DFT results

## the gas-phase ion-pair formation e⁻ + YH(NEtMe)2 → YH(NEtMe)⁻ + NEtMe⁺ (rearranged) + e⁻
ωB97M-V//ωB97X-D3(BJ) results
remark: not checked against measurements
thermochemical threshold energy at 0 K: 8.18 eV